| crystal | system | method | remark | solute binding energy at the most stable site relative to a substitutional site in bulk Ir, negative if bound [eV] |
|---|---|---|---|---|
| F at the Σ5 (001) twist grain boundary in fcc Ir | solute concentration at the boundary of 1 atom/0.74 nm² | r2SCAN | this method missed its lab check | -1.64 |